Computed values

the reaction CH3N(C)CH2* → CH3N(C)CH* + H* on W(110); harmonic transition-state theory on RPBE//rev-vdW-DF2; log10(kf/s⁻¹) at 200 °C 8.8; log10(kf/s⁻¹) at 300 °C 9.5; log10(kf/s⁻¹) at 400 °C 10.1; log10 of the site-normalized backward rate constant in s⁻¹ at unit coverages, 300 °C 4.9
β-Si3N4(0001) surface with 6.0 NH2 and 6.0 NH groups per nm², O atom (bonded to C and Ti; accepting an H bond from N; one of 4 alike) of intact adsorbed Ti(OiPr)4, areal coverage of 0.67 per square nanometer; r²SCAN+rVV10; internuclear distance of the oxygen-carbon bond 1.42 Å; internuclear distance of the oxygen-titanium bond 1.85 Å; r(H···A) as hydrogen-bond acceptor from N–H 2.05 Å; vertical distance above the highest heavy atom of the adsorbate-free surface 1.8 Å